First-principles data

We ran r2SCAN+D3(BJ) on C8H14O4 (P1) (+1% biaxial strain in the (010) plane, other dimensions held) and found that its half-trace of the in-plane stress tensor (compression negative) is 0.335 GPa. When WTiO4 (I41md, no. 109) (under biaxial strain of +2.4% in the (001) plane) is calculated with r2SCAN meta-GGA, the half-trace of the in-plane stress tensor (compression negative) is 8.691 GPa. When In2Al4PSb5 (Cm, no. 8) (under biaxial strain of -3.6% in the (001) plane) is calculated with r2SCAN meta-GGA, the half-trace of the in-plane stress tensor (compression negative) is -4.812 GPa. When SrMg6Al2 (P4/mmm, no. 123) (under biaxial strain of +1.5% in the (001) plane) is calculated with r2SCAN meta-GGA, the half-trace of the in-plane stress tensor (compression negative) is 0.397 GPa. We ran r2SCAN meta-GGA on In4GaAsSb4 (Imm2, no. 44) (under biaxial strain of -1.6% in the (001) plane) and found that its half-trace of the in-plane stress tensor (compression negative) is -1.168 GPa. When 1T-VTe2 ((0001) in-plane biaxial strain of +3%, no out-of-plane cell relaxation) is calculated with rev-vdW-DF2, the half-trace of the in-plane stress tensor (compression negative) is 1.915 GPa. We ran r2SCAN meta-GGA on BaNiO2 (Cmcm, no. 63) (under biaxial strain of +1.6% in the (100) plane) and found that its half-trace of the in-plane stress tensor (compression negative) is 2.873 GPa. We ran r2SCAN meta-GGA on Pd3Ag2 (P4/mmm, no. 123) (under biaxial strain of +2% in the (001) plane) and found that its half-trace of the in-plane stress tensor (compression negative) is 1.704 GPa.